| crystal | symmetry | method | remark | theoretical band gap [eV] |
|---|---|---|---|---|
| LaRhZn2 | Pmmn | r²SCAN | - | 0.0 |
| orthorhombic BaPd2Ga2Al | Cmcm | r²SCAN | - | 0.0 |
| orthorhombic NiRh2Se2 | Ibam | HSE06 | - | 0.0 |
| orthorhombic Y6Fe2Sn | Immm | r²SCAN | - | 0.0 |
| monoclinic NH4Sc(NH3)F4 | C2 | HSE06 | - | 7.7 |
| rhombohedral Ba2La2CoTe2O12 | R-3 | GW (G₀W₀@r2SCAN) | - | 3.5 |
| monoclinic TlAu3O6 | C2/m | HSE06 | - | 2.4 |
| hexagonal MgRh6GeAs3 | P-6m2 | r²SCAN | - | 0.0 |
| orthorhombic BaLa2MnN4 | Cmcm | HSE06 | - | 0.0 |
| monoclinic TlGaGeF6 | C2 | r²SCAN | - | 4.8 |
| trigonal TlPbErCl6 | P-31c | HSE06 | 4f levels left out | 5.0 |
| triclinic C24H34O2S2 | P-1 | HSE06 | - | 3.8 |
| orthorhombic K2PbO3 | Cmc21 | HSE06 | - | 2.7 |
| monoclinic CsBiCuTe3 | P21/m | r2SCAN+rVV10 | - | 0.0 |
| Rb2LaZn3F12 | R-3m | HSE06 | - | 0.0 |
| tetragonal VCrRu | P4/nmm | r²SCAN | - | 0.0 |